Calculated properties

We ran r2SCAN meta-GGA on the boron-nitrogen pair (B_Ga–Nᵢ) in hexagonal GaN (charge +3, Cs symmetry, local vibrational mode: the 6th highest of 13) (remark: may lie within the host's longitudinal optical band) and found that its vibration angle of the defect's N atom with respect to the c-axis is 33 degrees.